Relaxed structures from a DFT study of MgCp2 adsorbed on dried amorphous SiO2, with strained, exposed Si and 1.4 free OH per nm²

They can include metastable forms and reference structures, such as a clean host or a free molecule. Learned potentials proposed many of the starting structures, and made any amorphous part.

A slab (C10H18MgO58Si29), relaxed in r2SCAN+rVV10 with the first 34 atoms held:
116
Lattice="12.0481 0 0 -0.1842 12.0409 0 0 0 31" pbc="T T F"
H 6.495 8.504 5
H 1.397 2.37 5.221
H 5.891 4.253 5.189
H 11.44 11.547 5.236
O 0.269 11.591 5.618
O 0.771 2.226 5.933
O 8.161 3.645 6.092
H 10.633 4.226 6.212
Si 6.606 3.958 6.436
Si 6.571 8.685 6.449
Si 0.771 0.764 6.654
O 7.192 10.182 6.744
H 2.94 4.14 6.884
Si 9.444 3.98 7.027
O 5.941 2.668 7.147
O 7.549 7.546 7.092
O 5.076 8.57 7.086
O 2.237 0.405 7.21
O 6.488 5.182 7.481
O 9.145 0.083 7.704
O 11.695 0.874 7.784
O 9.067 5.368 7.81
O 3.884 10.753 7.875
O 9.703 2.679 7.951
Si 7.654 6.183 7.968
Si 7.948 10.878 8
Si 3.326 0.06 8.346
Si 10.2 1.178 8.301
Si 4.285 9.267 8.312
O 8.806 9.659 8.647
O 2.967 8.441 8.835
O 6.863 11.426 9.101
O 5.329 9.28 9.562
O 2.308 11.819 9.685
Si 2.98 4.293 8.352
O 3.11 5.886 8.494
O 4.488 1.137 8.65
Si 5.34 2.502 8.633
O 4.325 3.684 9.011
O 1.738 3.669 9.214
O 6.587 2.653 9.646
O 7.417 6.391 9.563
Si 2.875 7.031 9.577
O 10.459 1.08 9.87
O 1.397 6.766 10.196
Si 9.109 9.53 10.277
O 9.157 3.25 10.541
O 4.089 7.117 10.662
O 10.522 10.182 10.72
Si 7.064 11.621 10.682
Si 7.724 2.519 10.761
Si 1.359 3.326 10.767
O 9.024 8.001 10.787
O 8.102 0.941 10.851
Si 10.439 2.299 10.924
O 11.802 3.152 10.886
Si 7.761 6.998 11.03
Si 5.058 8.411 10.952
O 7.948 10.335 11.082
Si 2.028 0.298 11.161
O 2.099 1.942 11.222
O 6.453 7.84 11.516
O 0.307 11.93 11.49
O 5.782 11.916 11.641
O 1.758 4.644 11.684
Si 1.177 6.189 11.692
O 4.316 9.377 12.008
Si 11.324 10.782 12.006
O 7.198 2.969 12.195
O 8.133 5.909 12.178
O 2.822 11.633 12.249
O 10.173 1.599 12.334
O 11.715 6.15 12.284
O 1.902 7.355 12.589
O 0.204 9.581 12.566
H 3.893 6.102 12.958
Si 3.612 10.431 13.015
O 10.247 11.336 13.138
Si 9.316 0.514 13.238
Si 6.255 0.064 13.276
O 7.685 11.7 13.306
H 0.306 1.877 13.428
H 4.748 3.608 13.376
Si 1.194 8.601 13.389
Si 7.518 2.64 13.757
Si 8.332 5.669 13.796
C 4.033 5.64 13.92
Si 11.475 6.332 13.902
O 2.473 9.549 13.856
O 4.846 11.163 13.863
O 6.237 1.561 13.983
C 4.528 4.333 14.146
O 9.908 6.02 14.163
O 8.786 1.72 14.255
O 7.89 4.146 14.275
C 0.557 2.169 14.436
O 0.121 7.766 14.35
H 2.753 1.816 14.521
O 7.454 6.718 14.647
O 0.36 5.219 14.693
H 6.524 6.508 14.791
H 11.959 4.342 14.926
C 1.851 2.189 14.989
Mg 2.292 4.464 15.021
C 3.817 6.252 15.186
H 10.616 2.654 15.312
C 11.689 2.598 15.424
H 3.477 7.264 15.356
C 4.637 4.138 15.542
H 4.95 3.226 16.03
C 4.195 5.316 16.187
C 1.731 2.635 16.351
C 0.369 2.875 16.602
H 2.526 2.652 17.084
H 4.16 5.482 17.254
H -0.048 3.223 17.537
